Simulation summary

Q: What does ωB97M-V//ωB97X-D3(BJ) give for the gas-phase dissociative ionization e⁻ + MoO2Cl2(NMe3) → MoO2Cl(NMe3)⁺ + Cl + 2 e⁻ (remark: not checked against measurements)?
A: The thermochemical onset at 0 K is 10.32 eV.

Task: estimate the CCSD(T)//ωB97X-D3(BJ) result for the gas-phase dissociative electron attachment e⁻ + Ta(NtBu)H2 → TaH2 + NtBu⁻ (remark: not checked against measurements; a ground state's spin is unsure).
Answer: thermochemical onset at 0 K 6.27 eV

Task: estimate the B2GP-PLYP-D3(BJ)//ωB97X-D3(BJ) result for gas-phase dissociative attachment (e + Fe(CO)$_4$(NH$_3$) → NH$_3$ + Fe(CO)$_4$⁻) (remark: not checked against measurements; the double hybrid and the other functionals disagree; spin-contaminated).
Answer: thermochemical onset at 0 K 0.20 eV

Q: What does ωB97M-V//ωB97X-D3(BJ) give for the gas-phase dissociative ionization e⁻ + NiCl2(PH3) → NiCl2 + PH3⁺ + 2 e⁻ (remark: not checked against measurements)?
A: The thermochemical onset at 0 K is 10.61 eV.